Simulation summary

* CuAgO$_{2}$ (I4$_{1}$22, No. 98): DFT-r2SCAN shortest Cu–O bond length 1.92 Å, shortest Ag–O bond length 2.15 Å
* NaCs$_{3}$Se$_{2}$ (Ibam, No. 72): r²SCAN+rVV10 shortest Na–Se bond length 2.99 Å, shortest Cs–Se bond length 3.49 Å
* IrNi (Cm, No. 8): DFT-r2SCAN shortest Ni–Ir bond length 2.54 Å
* Zr$_{6}$C$_{2}$N (P$\bar{3}$1m, No. 162): DFT-r2SCAN shortest Zr–N bond length 2.29 Å, shortest Zr–C bond length 2.30 Å
* Bi$_{4}$ZnAu$_{3}$Ba$_{2}$ (P$\bar{4}$m2, No. 115): r²SCAN+rVV10 shortest Au–Bi bond length 2.77 Å, shortest Zn–Bi bond length 2.87 Å, shortest Ba–Au bond length 3.67 Å
* C$_{6}$H$_{8}$CuIN$_{2}$ (P2$_{1}$/c, No. 14): r²SCAN+rVV10 shortest N–H bond length 1.02 Å, shortest H–C bond length 1.08 Å, shortest N–C bond length 1.34 Å, shortest C–C distance 1.38 Å, shortest N–Cu bond length 2.01 Å, shortest Cu–I bond length 2.59 Å
* AlMg$_{2}$ (Cmcm, No. 63): DFT-r2SCAN shortest Mg–Al bond length 2.93 Å
* Ga$_{2}$Ag$_{4}$MgCa (R$\bar{3}$m, No. 166): DFT-r2SCAN shortest Mg–Ag bond length 2.63 Å, shortest Ag–Ga bond length 2.71 Å, shortest Ca–Ag bond length 3.05 Å
* Cs2PtBr3Cl (Amm2): r²SCAN+rVV10 shortest Pt–Cl bond length 2.33 Å, shortest Pt–Br bond length 2.44 Å, shortest Cs–Cl bond length 3.49 Å
* GaMg (I4$_{1}$/a, No. 88): DFT-r2SCAN shortest Ga–Ga distance 2.63 Å, shortest Mg–Ga bond length 2.80 Å
* Ga$_{4}$Au$_{3}$PtY$_{2}$ (P$\bar{4}$m2, No. 115): DFT-r2SCAN shortest Au–Ga bond length 2.47 Å, shortest Pt–Ga bond length 2.53 Å, shortest Y–Ga bond length 3.25 Å
* SnGa$_{2}$Ag$_{6}$ (C2/c, No. 15): DFT-r2SCAN shortest Ag–Ga bond length 2.70 Å, shortest Ag–Sn bond length 2.87 Å
* In$_{3}$ScLa$_{12}$ (P4/mmm, No. 123): DFT-r2SCAN shortest La–In bond length 3.57 Å, shortest La–La distance 3.59 Å, shortest La–Sc bond length 3.61 Å
* InTl$_{4}$K$_{3}$I$_{8}$ (R$\bar{3}$m, No. 166): r²SCAN+rVV10 shortest In–I bond length 3.47 Å, shortest K–I bond length 3.48 Å, shortest Tl–I bond length 3.49 Å
* C4H8N6 (P21/c): r²SCAN+rVV10 shortest H–N bond length 1.02 Å, shortest C–H bond length 1.09 Å, shortest N–N distance 1.28 Å, shortest C–N bond length 1.29 Å
* SrZnMnP$_{2}$O$_{8}$ (P$\bar{1}$, No. 2): r²SCAN+U shortest P–O bond length 1.51 Å, shortest Zn–O bond length 1.93 Å, shortest Mn–O bond length 2.08 Å, shortest Sr–O bond length 2.55 Å